Relaxed structures from a DFT study of the reaction O-SiH2Me* + H2O → O-SiHMe(OH)* + H2 (co-reactant's ligand exchange; following O-H* + SiH3Me → O-SiH2Me* + H2; the grafted Si is bonded to one O of the surface) on α-cristobalite SiO2(101) with 4.9 single silanols per nm²

They can include metastable forms, forms that only their symmetry keeps from distorting, and reference structures, such as a clean host or a free molecule. Many lattices were held, and may come from another functional. Learned potentials proposed many of the starting structures, and made any amorphous part.

A slab (1 C, 20 H, 65 O and 33 Si atoms), relaxed in r2SCAN+rVV10 with the first 40 atoms held:
119
Lattice="12.8567 0 0 -2.0524 12.6918 0 0 0 25" pbc="T T F"
H 7.08 2.814 6
H 3.353 5.987 6
H -0.375 9.16 6
H 8.755 12.333 6
H 1.73 0.184 6.474
H 10.859 3.357 6.474
H 7.132 6.53 6.474
H 3.405 9.703 6.474
O 5.86 1.102 7.332
O 2.133 4.275 7.332
O 11.262 7.448 7.332
O 7.535 10.621 7.332
Si 6.589 2.542 7.355
Si 2.862 5.715 7.355
Si -0.866 8.888 7.355
Si 8.264 12.061 7.355
Si 2.254 0.294 7.843
O 9.266 0.518 7.774
Si 11.383 3.467 7.843
O 5.539 3.691 7.774
Si 7.656 6.64 7.843
O 1.812 6.864 7.774
Si 3.929 9.813 7.843
O 10.942 10.037 7.774
O 0 2.816 7.898
O 9.129 5.989 7.898
O 5.402 9.162 7.898
O 1.675 12.335 7.898
Si 5.232 0.017 8.345
O 2.383 1.84 8.29
Si 1.505 3.19 8.345
O 11.512 5.013 8.29
Si 10.634 6.363 8.345
O 7.785 8.186 8.29
Si 6.907 9.536 8.345
O 4.058 11.358 8.29
O 7.806 2.577 8.414
O 4.078 5.75 8.414
O 0.351 8.923 8.414
O 9.48 12.096 8.414
Si 9.11 1.722 8.85
Si 1.647 8.065 8.846
O 10.41 2.679 8.863
Si 5.379 4.893 8.854
O 6.68 5.85 8.866
O 2.954 9.017 8.871
Si 10.776 11.238 8.851
O -0.771 12.187 8.868
O 5.26 0.614 9.848
O 1.548 3.836 9.82
O 10.685 7.018 9.815
O 6.898 10.158 9.838
O 8.947 1.154 10.349
O 1.415 7.468 10.33
O 10.534 10.668 10.343
O 5.194 4.324 10.355
O 0.174 2.089 11.211
O 9.21 5.34 11.181
Si 10.008 6.747 11.247
Si 4.639 0.371 11.319
Si 0.897 3.537 11.259
O 5.476 8.53 11.331
Si 6.279 9.943 11.315
O 1.785 11.652 11.32
O 3.619 1.585 11.648
O -0.169 4.701 11.605
O 8.991 7.947 11.591
O 5.292 11.159 11.694
Si 9.451 1.388 11.871
Si 5.693 4.524 11.885
Si 1.918 7.625 11.854
Si 11.067 10.822 11.863
O 3.396 7.004 12.026
O -0.32 10.166 11.978
O 10.919 0.759 12.109
O 7.17 3.916 12.107
O 9.585 2.959 12.234
Si 8.714 4.312 12.338
O 5.799 6.09 12.281
O 2.042 9.179 12.287
O -1.637 12.374 12.291
Si 12.473 1.084 12.366
O 2.061 3.588 12.382
O 11.166 6.727 12.377
Si 4.909 7.432 12.375
O 7.473 9.932 12.403
Si 1.197 10.561 12.356
O 5.787 0.39 12.453
Si -0.391 5.837 12.739
O 8.393 0.657 12.827
Si 3.383 2.737 12.761
O 4.656 3.73 12.841
O 0.896 6.82 12.818
Si 8.774 9.046 12.764
O 10.057 10.033 12.849
Si 5.112 12.301 12.848
O -0.151 1.802 13.813
O 8.924 5.034 13.788
O 4.917 8.042 13.894
O 1.323 11.147 13.86
H 0.753 1.756 14.159
O 3.012 2.078 14.205
H 9.817 4.968 14.159
O -0.736 5.131 14.165
H 8.68 7.358 14.225
O 8.468 8.299 14.173
H -0.414 4.23 14.296
H 5.776 8.273 14.272
O 5.082 11.724 14.338
H 3.577 1.373 14.536
H 4.411 11.086 14.66
H 3.581 9.132 14.782
H 0.683 8.208 14.911
O 3.283 9.931 15.25
Si 1.711 10.415 15.29
C 0.549 9.024 15.628
H -0.489 9.364 15.557
H 1.675 11.488 16.301
H 0.704 8.617 16.631

A slab (1 C, 20 H, 65 O and 33 Si atoms), relaxed in r2SCAN+rVV10 with the first 40 atoms held:
119
Lattice="12.8567 0 0 -2.0524 12.6918 0 0 0 25" pbc="T T F"
H 7.08 2.814 6
H 3.353 5.987 6
H -0.375 9.16 6
H 8.755 12.333 6
H 1.73 0.184 6.474
H 10.859 3.357 6.474
H 7.132 6.53 6.474
H 3.405 9.703 6.474
O 5.86 1.102 7.332
O 2.133 4.275 7.332
O 11.262 7.448 7.332
O 7.535 10.621 7.332
Si 6.589 2.542 7.355
Si 2.862 5.715 7.355
Si -0.866 8.888 7.355
Si 8.264 12.061 7.355
Si 2.254 0.294 7.843
O 9.266 0.518 7.774
Si 11.383 3.467 7.843
O 5.539 3.691 7.774
Si 7.656 6.64 7.843
O 1.812 6.864 7.774
Si 3.929 9.813 7.843
O 10.942 10.037 7.774
O 0 2.816 7.898
O 9.129 5.989 7.898
O 5.402 9.162 7.898
O 1.675 12.335 7.898
Si 5.232 0.017 8.345
O 2.383 1.84 8.29
Si 1.505 3.19 8.345
O 11.512 5.013 8.29
Si 10.634 6.363 8.345
O 7.785 8.186 8.29
Si 6.907 9.536 8.345
O 4.058 11.358 8.29
O 7.806 2.577 8.414
O 4.078 5.75 8.414
O 0.351 8.923 8.414
O 9.48 12.096 8.414
Si 9.111 1.722 8.845
Si 1.646 8.063 8.846
Si 10.778 11.239 8.848
O 10.409 2.679 8.864
Si 5.378 4.893 8.855
O 6.68 5.848 8.864
O 2.952 9.018 8.87
O -0.771 12.189 8.867
O 5.268 0.617 9.85
O 1.556 3.852 9.812
O 10.656 7.021 9.819
O 6.906 10.142 9.846
O 8.959 1.132 10.34
O 1.404 7.452 10.32
O 10.551 10.668 10.339
O 5.192 4.315 10.353
O 0.182 2.12 11.199
O 9.207 5.376 11.242
Si 4.646 0.374 11.318
Si 0.91 3.564 11.255
Si 10.012 6.779 11.276
Si 6.305 9.913 11.328
O 1.815 11.649 11.33
O 5.485 8.522 11.364
O -0.152 4.724 11.611
O 3.632 1.58 11.665
O 9.015 7.989 11.65
O 5.319 11.15 11.692
Si 9.501 1.397 11.842
Si 1.949 7.608 11.831
Si -1.743 10.847 11.844
Si 5.71 4.517 11.878
O 3.419 6.969 11.964
O -0.286 10.165 11.961
O 10.958 0.755 12.098
O 7.18 3.877 12.073
O 9.615 2.966 12.18
O 2.086 9.168 12.237
O -1.567 12.406 12.238
Si 12.514 1.095 12.346
O 5.828 6.076 12.275
O 5.813 0.392 12.449
O 2.078 3.6 12.373
Si 8.712 4.299 12.351
O 11.198 6.756 12.376
Si 4.916 7.407 12.407
O 7.493 9.947 12.424
Si 1.233 10.537 12.351
Si -0.368 5.862 12.746
O 8.45 0.658 12.823
Si 3.394 2.749 12.764
O 4.679 3.722 12.845
O 0.93 6.83 12.822
Si 8.829 9.112 12.81
Si 5.151 12.332 12.778
O 10.095 10.115 12.854
O -0.118 1.789 13.804
O 8.853 4.912 13.844
O 5.027 7.926 13.927
O 1.36 11.102 13.861
H 0.789 1.759 14.145
O 3.006 2.098 14.209
H 9.745 5.076 14.177
O -0.713 5.165 14.173
H -0.399 4.263 14.312
H 4.34 8.492 14.332
O 8.716 8.477 14.291
O 5.033 11.738 14.306
H 8.007 7.848 14.459
H 3.584 1.42 14.571
H 5.853 11.772 14.808
H 4.002 10.493 14.899
H 0.81 8.163 14.996
O 3.348 9.797 15.124
Si 1.817 10.382 15.279
C 0.699 8.985 15.709
H -0.347 9.304 15.694
H 1.799 11.487 16.266
H 0.921 8.595 16.706

A slab (1 C, 20 H, 65 O and 33 Si atoms), relaxed in r2SCAN+rVV10 with the first 40 atoms held:
119
Lattice="12.8567 0 0 -2.0524 12.6918 0 0 0 25" pbc="T T F"
H 7.08 2.814 6
H 3.353 5.987 6
H -0.375 9.16 6
H 8.755 12.333 6
H 1.73 0.184 6.474
H 10.859 3.357 6.474
H 7.132 6.53 6.474
H 3.405 9.703 6.474
O 5.86 1.102 7.332
O 2.133 4.275 7.332
O 11.262 7.448 7.332
O 7.535 10.621 7.332
Si 6.589 2.542 7.355
Si 2.862 5.715 7.355
Si -0.866 8.888 7.355
Si 8.264 12.061 7.355
Si 2.254 0.294 7.843
O 9.266 0.518 7.774
Si 11.383 3.467 7.843
O 5.539 3.691 7.774
Si 7.656 6.64 7.843
O 1.812 6.864 7.774
Si 3.929 9.813 7.843
O 10.942 10.037 7.774
O 0 2.816 7.898
O 9.129 5.989 7.898
O 5.402 9.162 7.898
O 1.675 12.335 7.898
Si 5.232 0.017 8.345
O 2.383 1.84 8.29
Si 1.505 3.19 8.345
O 11.512 5.013 8.29
Si 10.634 6.363 8.345
O 7.785 8.186 8.29
Si 6.907 9.536 8.345
O 4.058 11.358 8.29
O 7.806 2.577 8.414
O 4.078 5.75 8.414
O 0.351 8.923 8.414
O 9.48 12.096 8.414
Si 9.11 1.721 8.849
Si 10.773 11.237 8.846
O 10.409 2.679 8.865
Si 5.379 4.892 8.853
O 6.679 5.851 8.865
Si 1.652 8.065 8.856
O 2.954 9.023 8.867
O -0.772 12.184 8.87
O 5.24 0.629 9.842
O 1.545 3.832 9.824
O 10.677 7.017 9.817
O 6.916 10.174 9.831
O 8.954 1.139 10.348
O 5.202 4.301 10.346
O 10.491 10.656 10.324
O 1.471 7.491 10.357
O 0.174 2.11 11.241
O 9.223 5.331 11.196
Si 4.612 0.402 11.311
Si 0.907 3.555 11.276
Si 10.009 6.745 11.253
O 5.489 8.523 11.284
Si 6.286 9.93 11.293
O 1.794 11.669 11.338
O -0.146 4.733 11.619
O 8.981 7.938 11.603
O 3.602 1.607 11.665
O 5.29 11.145 11.675
Si 11.067 10.807 11.825
Si 9.48 1.37 11.864
Si 5.704 4.513 11.873
Si 1.951 7.674 11.895
O -0.325 10.136 11.868
O 10.942 0.743 12.116
O 7.18 3.9 12.106
O 3.428 7.07 12.125
O 9.589 2.937 12.231
O 5.822 6.083 12.23
O -1.615 12.357 12.241
Si 8.723 4.294 12.343
O 2.046 9.231 12.317
Si 1.153 10.577 12.349
O 5.808 0.45 12.407
Si 12.501 1.068 12.372
O 2.068 3.607 12.399
O 11.17 6.746 12.38
Si 4.973 7.447 12.391
O 7.469 9.948 12.4
Si -0.372 5.876 12.746
O 8.431 0.607 12.826
Si 3.386 2.752 12.802
O 4.669 3.74 12.842
O 0.907 6.861 12.831
Si 8.773 9.059 12.754
O 10.065 10.03 12.835
Si 5.097 12.323 12.764
O -0.117 1.722 13.843
O 8.945 4.989 13.803
O 1.081 11.197 13.824
O 5.175 8.068 13.88
H 9.85 4.936 14.147
H 0.794 1.7 14.174
O 3.037 2.114 14.244
O -0.743 5.187 14.176
H 6.084 8.063 14.211
O 8.419 8.342 14.173
H 8.777 7.459 14.322
O 4.809 11.738 14.263
H -0.3 4.361 14.401
H 5.443 11.127 14.649
H 3.657 1.489 14.681
H 3.375 12.64 15.151
O 4.514 0.107 15.445
H 3.209 9.654 15.355
Si 1.522 11.442 15.377
C 2.384 9.94 16.014
H 1.692 9.093 16.054
H 0.301 11.798 16.125
H 2.78 10.097 17.021

A slab (1 C, 20 H, 65 O and 33 Si atoms), relaxed in r2SCAN+rVV10 with the first 40 atoms held:
119
Lattice="12.8567 0 0 -2.0524 12.6918 0 0 0 25" pbc="T T F"
H 7.08 2.814 6
H 3.353 5.987 6
H -0.375 9.16 6
H 8.755 12.333 6
H 1.73 0.184 6.474
H 10.859 3.357 6.474
H 7.132 6.53 6.474
H 3.405 9.703 6.474
O 5.86 1.102 7.332
O 2.133 4.275 7.332
O 11.262 7.448 7.332
O 7.535 10.621 7.332
Si 6.589 2.542 7.355
Si 2.862 5.715 7.355
Si -0.866 8.888 7.355
Si 8.264 12.061 7.355
Si 2.254 0.294 7.843
O 9.266 0.518 7.774
Si 11.383 3.467 7.843
O 5.539 3.691 7.774
Si 7.656 6.64 7.843
O 1.812 6.864 7.774
Si 3.929 9.813 7.843
O 10.942 10.037 7.774
O 0 2.816 7.898
O 9.129 5.989 7.898
O 5.402 9.162 7.898
O 1.675 12.335 7.898
Si 5.232 0.017 8.345
O 2.383 1.84 8.29
Si 1.505 3.19 8.345
O 11.512 5.013 8.29
Si 10.634 6.363 8.345
O 7.785 8.186 8.29
Si 6.907 9.536 8.345
O 4.058 11.358 8.29
O 7.806 2.577 8.414
O 4.078 5.75 8.414
O 0.351 8.923 8.414
O 9.48 12.096 8.414
Si 10.773 11.237 8.847
Si 9.11 1.72 8.853
O 10.409 2.678 8.865
Si 5.379 4.893 8.854
O 6.681 5.849 8.865
Si 1.651 8.065 8.854
O 2.954 9.022 8.867
O -0.772 12.184 8.87
O 5.234 0.63 9.841
O 1.539 3.83 9.824
O 10.677 7.013 9.818
O 6.925 10.184 9.824
O 10.497 10.656 10.326
O 8.95 1.146 10.357
O 5.199 4.326 10.358
O 1.464 7.485 10.351
O 0.16 2.107 11.24
O 9.238 5.311 11.199
O 5.493 8.501 11.23
Si 4.612 0.405 11.313
Si 0.894 3.552 11.272
Si 10.009 6.735 11.252
Si 6.282 9.915 11.275
O 1.78 11.678 11.343
O -0.159 4.73 11.617
O 8.972 7.92 11.598
O 3.607 1.616 11.669
O 5.264 11.109 11.659
Si 11.055 10.806 11.835
Si 9.453 1.358 11.885
Si 5.694 4.533 11.888
Si 1.944 7.672 11.888
O -0.333 10.143 11.901
O 10.924 0.747 12.138
O 7.169 3.92 12.118
O 3.425 7.076 12.117
O 9.555 2.921 12.273
O 5.814 6.098 12.276
O 2.043 9.231 12.299
O -1.636 12.357 12.256
O 5.814 0.444 12.399
Si 12.485 1.071 12.378
O 2.053 3.605 12.397
Si 8.716 4.296 12.357
O 11.169 6.75 12.38
Si 4.966 7.468 12.371
O 7.455 9.924 12.389
Si 1.154 10.577 12.355
Si -0.377 5.875 12.745
Si 8.761 9.04 12.75
O 8.406 0.572 12.832
Si 3.377 2.762 12.8
O 4.655 3.755 12.849
O 0.906 6.857 12.827
O 10.048 10.02 12.832
Si 5.081 12.275 12.765
O -0.114 1.737 13.843
O 8.939 5.017 13.805
O 5.166 8.176 13.829
O 1.125 11.177 13.838
H 0.812 1.767 14.13
O 3.02 2.124 14.242
H 9.842 4.964 14.154
O -0.748 5.185 14.174
H 6.066 8.144 14.183
O 8.418 8.314 14.166
O 4.817 11.641 14.247
H 8.716 7.401 14.27
H 4.906 10.686 14.348
H -0.323 4.348 14.39
H 3.652 1.514 14.683
H 3.362 12.65 15.151
O 4.506 0.145 15.443
Si 1.487 11.498 15.394
H 1.487 0.058 15.851
H 2.231 10.341 15.941
H -0.758 11.043 16.26
C -0.064 11.888 16.301
H 0.132 12.119 17.351
